Simulation summary

HSE06-D3(BJ)//r2SCAN+rVV10 gives bis(ethylcyclopentadienyl)ruthenium adsorbed on a full inhibitor layer of (dimethylamino)trimethylsilane (bound by SiMe3(NMe2) + H* → SiC3H9* + C2H7N; 3.1 per nm²), less one molecule per cell, on hydroxylated monoclinic HfO2(-111), with 2.3 terminal OH and 2.3 bridging OH per nm² (1.31 nm² cell) (remark: not checked against measurements; the reference layer relaxed to a lower form) a molecular adsorption energy (negative if bound) of -0.80 eV.
optB88-vdW//r2SCAN+rVV10 predicts that the reaction RuO4 → RuO3* + O* at a full inhibitor layer of diethyl sulfide (bound by Et2S → C2H5S* + C2H5*; 2.2 per nm²) on clean TiN(100) surface (1.78 nm² cell) (remark: not checked against measurements; other bonds change too) has a reaction energy (from the separated reactants to the adsorbed products) of -5.54 eV.
transition-state theory on optB88-vdW//r2SCAN+rVV10 gives tricarbonyl(trimethylenemethane)ruthenium adsorbed on a full inhibitor layer of (dimethylamino)dimethyl(octyl)silane (bound by SiMe2(nOct)(NMe2) → SiC12H28N* + ½ H2; 1.9 per nm²), less one molecule per cell, on Ru(0001) (clean surface) (1.57 nm² cell) (remark: not checked against measurements; it binds more strongly between the inhibitors; the reference layer relaxed to a lower form; with estimated vibrations) a log10 of the rate constant of molecular desorption in s⁻¹ (150 °C) of 12.1.
transition-state theory on optB88-vdW//r2SCAN+rVV10 predicts that the reaction [C4H12NSi]* + RuCpEt(CO)2 → [C4H12NSi]Ru(C5H5)Et(CO)* + CO (RuCpEt(CO)2 = dicarbonyl(cyclopentadienyl)(ethyl)ruthenium) at a full inhibitor layer of bis(dimethylamino)dimethylsilane (bound by SiMe2(NMe2)2 + H* → SiC4H12N* + C2H7N; 2.1 per nm²), less one molecule per cell, on amorphous SiO2 surface bearing 4.1 OH groups per nm² (1.45 nm² cell, gas at 10 Pa) (remark: not checked against measurements; an unconfirmed saddle; one patch of a glass that a learned potential made; the reference layer relaxed to a lower form; the slab has a lower form; with estimated vibrations) has a log10 of the net rate per site in s⁻¹, ignoring competing reactions (150 °C) of -20.3, a log10 of the net rate per site in s⁻¹, ignoring competing reactions (250 °C) of -16.7 and a log10 of the net rate per site in s⁻¹, ignoring competing reactions (350 °C) of -14.2.
transition-state theory on rev-vdW-DF2//r2SCAN+rVV10 gives the reaction [C6H5N]H* + Hf(NMe2)4 → [C6H5N]Hf(NMe2)3* + HNMe2 (Hf(NMe2)4 = tetrakis(dimethylamido)hafnium) at a full inhibitor layer of aniline (bound by aniline → C6H6N* + ½ H2; 3.9 per nm²) on bare TaN(100), cubic phase, distorted (1.54 nm² cell, gas at 10 Pa) (remark: not checked against measurements; from a constrained structure, not a true saddle; its electronic state is in doubt; the ideal slab's distortion is peculiar to this cell; with estimated vibrations) a log10 of the rate constant of the reaction from the adsorbed state in s⁻¹ (250 °C) of -36.9.
r2SCAN+rVV10 gives a full inhibitor layer of 1,2-ethanedithiol (bound by ethanedithiol → C2H5S2* + ½ H2) on bare W(110) (1.48 nm² cell, 3.4 molecules per nm²) (remark: a denser layer of further products may form) a mean length of the S-W bonds to the surface of 2.51 Å, a mean Bader charge of a molecule's largest adsorbed fragment of -0.94 e and a change in the cell's dipole moment from the uninhibited surface (positive if its positive end points outward) of 2.00 e Å.
transition-state theory on rev-vdW-DF2//r2SCAN+rVV10 predicts that H2 adsorbed on β-Si3N4(0001) with 6.0 OH and 6.0 NH per nm², carrying the product of O-H* + Mo(NtBu)2(NMe2)2 → O-Mo(NtBu)2(NMe2)* + HNMe2 (1.50 nm² cell) (remark: not checked against measurements; the precursor's own reaction is doubtful; the slab has a lower form) has a log10 of the rate constant of molecular desorption in s⁻¹ (150 °C) of 12.6, a log10 of the rate constant of molecular desorption in s⁻¹ (250 °C) of 12.6, a log10 of the rate constant of molecular desorption in s⁻¹ (350 °C) of 12.6 and a log10 of the rate constant of molecular desorption in s⁻¹ (450 °C) of 12.6.
r2SCAN+rVV10 gives the reaction MoO2Br* + H2 → (MoO2Br·H2)* (with its H-H bond parted) on amorphous MoO3 with 4.1 OH·nm⁻² representing the native oxide on molybdenum, following the surface reaction O-H* + MoO2Br2 → O-MoO2Br* + HBr (1.46 nm² cell) (remark: not checked against measurements; one patch of a glass that a learned potential made; the path was followed in a higher electronic state; the precursor's own reaction is doubtful) a reaction energy (from the separated reactants to the adsorbed products) of -0.99 eV.
rev-vdW-DF2//r2SCAN+rVV10 gives the reaction HfCp(NMe2)3 → Hf(C5H5)(NMe2)2* + NMe2* (HfCp(NMe2)3 = (cyclopentadienyl)tris(dimethylamido)hafnium) at a full inhibitor layer of (dimethylamino)dimethyl(octyl)silane (bound by SiMe2(nOct)(NMe2) → SiC12H28N* + ½ H2; 1.3 per nm²) on Cu(111) (clean surface) (1.48 nm² cell) (remark: not checked against measurements) a reaction energy (from the separated reactants to the adsorbed products) of 1.74 eV.
transition-state theory on optB88-vdW//r2SCAN+rVV10 gives the reaction O-H* + Ru(EtCp)2 → O-Ru(EtCp)* + EtCpH (Ru(EtCp)2 = bis(ethylcyclopentadienyl)ruthenium) at a full inhibitor layer of pyridine (bound by pyridine → pyridine*; 1.9 per nm²), less one molecule per cell, on OH-terminated disordered RuO2 layer on Ru(0001) at 3.8 OH/nm², modelling native ruthenium oxide (1.57 nm² cell, gas at 10 Pa) (remark: not checked against measurements; its electronic state is in doubt; one patch of a glass that a learned potential made; with estimated vibrations) a log10 of the rate constant of the reaction from the adsorbed state in s⁻¹ (250 °C) of -3.9.